rhombohedral PuU3Cs2O12 [R-3m]; r2SCAN; me* 20.00 m₀
triclinic C22H12F8N6NiO2 [P-1]; r2SCAN+rVV10; atomic volume 9.7 Å^3/atom
orthorhombic Pt3Ge [Imma]; r2SCAN; Pt 5d projected DOS at the Fermi level (states/eV per Pt atom) 0.20; Ge 4s projected DOS at the Fermi level (states/eV per Ge atom) 0.035; Ge 4p projected DOS at the Fermi level (states/eV per Ge atom) 0.059
Rb2PrPmSe4 [P2/m]; r2SCAN+rVV10; nearest-neighbour Pm–Se distance 2.96 angstrom; nearest-neighbour Pr–Se distance 2.99 angstrom; nearest-neighbour Rb–Se distance 3.42 angstrom
orthorhombic IrNi3La4 [Pmm2]; r2SCAN; unscreened free-electron (Drude) plasma energy 4.20 eV; minimum unscreened plasma energy over polarizations 3.12 eV; energy of the lowest-lying plasmon 10.78 eV; Q_LSP (−ε′/ε″) at 633 nm 0.02; solar absorptance of an opaque sample 41 %; daylight transmission at 10 nm thickness 20 %
SrMnS2 [Cmcm]; r2SCAN; mean Bader atomic volume of strontium 19.0 Å^3; mean Bader atomic volume of manganese 13.2 Å^3; mean Bader atomic volume of sulfur 30.5 Å^3
tetragonal InAuAg [I4mm]; r2SCAN; CIE 1976 lightness 87; a* value 4; CIELAB b* (+ yellow, − blue) 2; CIELAB chroma C* 4
Zr5MoZn4 [P4/mmm]; r2SCAN; Zr 4d projected DOS at the Fermi level (states/eV per Zr atom) 0.62; Mo 4d projected DOS at the Fermi level (states/eV per Mo atom) 0.93; Zn 3d projected DOS at the Fermi level (states/eV per Zn atom) 0.011